Computed values

Q: What does r²SCAN give for the (1 1 0) face of AuPdAgF6 (space group P42nm) (outermost layer F, subsurface 2 F)?
A: The tensile surface stress averaged over directions is 1.0 N/m.

Task: estimate the DD-RSH-CAM result for a phosphorus monovacancy (VP) in C7H10Al3FNO12P3 (space group P-1) (site 2i at 0.35 0.83 0.86).
Answer: transition level above valence band (+2/+1) 1.82 eV, transition level below conduction band (+2/+1) 5.69 eV, transition level above valence band (+1/0) 4.04 eV, transition level below conduction band (+1/0) 3.48 eV, transition level above valence band (0/-1) 4.77 eV and transition level below conduction band (0/-1) 2.75 eV

Task: estimate the HSE result for a platinum-on-lanthanum antisite (PtLa) in PtLa2BaO5 (space group P4/mbm).
Answer: transition level above valence band (+1/0) 0.64 eV, transition level below conduction band (+1/0) 3.03 eV, transition level above valence band (0/-1) 0.75 eV, transition level below conduction band (0/-1) 2.92 eV, transition level above valence band (-1/-2) 1.87 eV and transition level below conduction band (-1/-2) 1.80 eV

Task: estimate the r2SCAN with HSE06 band edges result for a gallium self-interstitial (Ga_i) in TiGa4O8 (space group C2/m) (remark: further charges may be stable).
Answer: emission width at 300 K (hole capture at charge +1) 0.66 eV

Task: estimate the r2SCAN with HSE06 band edges result for Sn on In's site in Bi3InMo2O12 (space group C2/c) (in the growth that favours it most) (remark: further charges may be stable).
Answer: formation energy with Fermi level at valence band top (charge +1) -2.48 eV, formation energy with Fermi level at valence band top (charge 0) 0.69 eV and formation energy with Fermi level at valence band top (charge -1) 4.78 eV

Q: What does r²SCAN give for the (010) surface of CrFeCoGe (space group Imm2) (ending in CrFeCoGe over CrFeCoGe)?
A: The surface energy is 1.96 J/m².

Task: estimate the r²SCAN result for the (0 0 1) face of Ga5CoU (space group P4/mmm) (outermost layer a half layer of Co, subsurface 2 Ga).
Answer: tensile surface stress averaged over directions -0.9 N/m

Task: estimate the r2SCAN with HSE06 band edges result for niobium at the tellurium position (NbTe) in Na2Te2O5 (space group C2/c) (site 8f at 0.06 0.5 0.18).
Answer: transition level above valence band (0/-1) 2.39 eV and transition level below conduction band (0/-1) 1.70 eV

Q: What does r²SCAN give for the (001) surface of Sr2CaMg (space group P4mm) (ending in Sr over Mg)?
A: The work function is 2.78 eV.

Q: What does r²SCAN give for a configurationally random alloy of Ti0.619Ge0.381O2 (space group P42/mnm)?
A: The mixing energy is 20.8 meV/atom, the interaction parameter is 0.265 eV per shared site, the density is 4.94 g/cm³ and the volume above Vegard's law is 0.3 %.

Task: estimate the r2SCAN with HSE06 band edges result for Er at the Ag position in monoclinic silver carbonate (chemical potential limit: equilibrium with host decomposition phases) (remark: further charges may be stable).
Answer: formation energy with Fermi level at valence band top (charge +2) 1.39 eV

Q: What does r2SCAN+rVV10 with HSE06 band edges give for F on S's site in Cu2Al2Te3S (space group C2)?
A: The zero phonon line (electron capture at charge 0) is 1.03 eV and the relaxation energy (electron capture at charge 0) is 0.91 eV.

Q: What does r2SCAN+rVV10 give for the (1 0 0) face of PbTl2GeS4 (space group P21/c) (outermost layer Tl, subsurface S)?
A: The outer atoms move out from slab middle (Tl) is -0.08 Å.

Q: What does r2SCAN with HSE06 band edges give for Bi vacancy in Bi25GaO39 (space group P1) (site 1a at 0.25 0.07 0.58) (remark: further charges may be stable)?
A: The unpaired electrons (charge +3) is 2, the unpaired electrons (charge +2) is 1 and the unpaired electrons (charge -3) is 0.00.

Task: estimate the r²SCAN result for the (100) surface of Ba2LaRuO6 (space group C2/m) (ending in 2 O over LaRu and, on the other side, ending in O over 2 Ba).
Answer: mean surface energy 0.93 J/m² and mean tensile surface stress averaged over directions 1.2 N/m

Q: What does r2SCAN with HSE06 band edges give for Te on Sc's site in Sc6TeO12 (space group R-3) (remark: further charges may be stable)?
A: The transition level above valence band (+3/+1) is 2.11 eV and the transition level below conduction band (+3/+1) is 3.29 eV.

Task: estimate the HSE result for a magnesium monovacancy (VMg) in MgBaO2 (space group Cmcm).
Answer: transition level above valence band (-1/-2) 1.15 eV and transition level below conduction band (-1/-2) 3.53 eV

Q: What does r²SCAN give for the (0 1 0) face of Lu2O4 (space group C2/m) (outermost layer LuO2, subsurface LuO2)?
A: The outer atoms move out from slab middle (O) is -0.02 Å and the outer atoms move out from slab middle (Lu) is -0.15 Å.

Q: What does r2SCAN+rVV10 with HSE06 band edges give for nitrogen at the phosphorus position (NP) in CaSrP2 (space group P-62m) (site 4h at 1/3 2/3 0.31) (remark: further charges may be stable)?
A: The emission width at 300 K (electron capture at charge +1) is 0.33 eV.

Task: estimate the r²SCAN result for V migration by the vacancy mechanism in Nb (space group Im-3m) (bcc, on Nb's site, paired with a vacancy of Nb).
Answer: migration barrier (in all three dimensions) 0.85 eV, top of the highest hop in which the guest moves 0.85 eV, activation energy of diffusion 3.51 eV, vacancy formation energy 2.82 eV and solute-vacancy binding energy (positive if they attract) 0.16 eV
In experiments on Nb (Im-3m), the activation energy of diffusion is 96.8 kcal/mol, or 4.2 eV (for V).

Q: What does r²SCAN give for the (110) surface of VRuAs (space group F-43m) (ending in VRuAs over VRuAs)?
A: The work function is 4.24 eV.

Task: estimate the r2SCAN with HSE06 band edges result for Mg on V's site in Mg2V2O7 (space group P-1) (site 2i at 0.36 0.29 0.86).
Answer: transition level above valence band (+1/0) 1.51 eV, transition level below conduction band (+1/0) 2.81 eV, transition level above valence band (0/-1) 2.22 eV, transition level below conduction band (0/-1) 2.10 eV, transition level above valence band (-1/-2) 2.42 eV and transition level below conduction band (-1/-2) 1.90 eV

Task: estimate the r²SCAN result for the (1 0 0) face of Al2Zn3Y3 (space group Cmcm) (outermost layer Al2Zn3Y3, subsurface Al2Zn3Y3).
Answer: tensile surface stress averaged over directions 1.3 N/m

Q: What does PBE0 give for nitrogen at the oxygen position neighboring magnesium at the silicon position (NO–MgSi) in alpha-quartz SiO2 (space group P3221) (remark: Mg_Si–N_O can rearrange into a lower defect)?
A: The binding energy (positive if they attract) (Mg_Si(-1) + N_O(0) → Mg_Si–N_O(-1)) is 1.47 eV and the binding energy (positive if they attract) (Mg_Si(-2) + N_O(0) → Mg_Si–N_O(-2)) is -0.24 eV.

Task: estimate the r²SCAN result for a dilute Fe dopant in In4Cu9 (space group P-43m) (remark: it replaces Cu).
Answer: heat of solution at saturation 0.75 eV, change of volume 2.0 Å³ per solute atom and solute moment 3.0 μB

Task: estimate the r2SCAN+rVV10 with HSE06 band edges result for Ba vacancy in BaCuScTe2Se (space group Cmcm) (in the growth that favours it most).
Answer: formation energy with Fermi level in mid gap 0.47 eV

Task: estimate the HSE result for the (10-12) surface of InAlO3 (space group P63/mmc) (ending in half a plane of O over AlO, from the bulk band edges).
Answer: electron affinity 4.87 eV

Q: What does r²SCAN give for a neutral gallium monovacancy (VGa) in GaBa4SbO8 (space group Cmmm) (Ga-rich)?
A: The unrelaxed formation energy is 9.70 eV and the change of net moment is 3 μB.

Q: What does r2SCAN+U give for a configurationally random alloy of LaCr0.25V0.75O3 (space group Pnma)?
A: The mixing energy is 3.5 meV/atom, the interaction parameter is 0.093 eV per shared site, the density is 6.55 g/cm³ and the volume above Vegard's law is 0.1 %.

Task: estimate the r2SCAN+rVV10 result for the (10-14) surface of TlTmTe2 (space group R-3m) (ending in Te over TlTm).
Answer: surface energy 0.43 J/m²

Q: What does r²SCAN give for the (1 0 1) face of Ni2YGe2 (space group I4/mmm) (outermost layer a half layer of Y, subsurface Ni)?
A: The surface energy is 1.60 J/m².

Q: What does r2SCAN with HSE06 band edges give for Mg on Al's site in Al4SiO8 (space group C2/m) (site 4i at 0.24 0 0.64) (remark: further charges may be stable)?
A: The zero phonon line (electron capture at charge 0) is 4.99 eV, the relaxation energy (electron capture at charge 0) is 1.35 eV, the mean phonon energy (electron capture at charge 0) is 83 meV, the lower bound on the Huang Rhys factor (electron capture at charge 0) is 16.3, the classical barrier to nonradiative capture (electron capture at charge 0) is 2.44 eV and the emission peak if radiative (electron capture at charge 0) is 3.64 eV.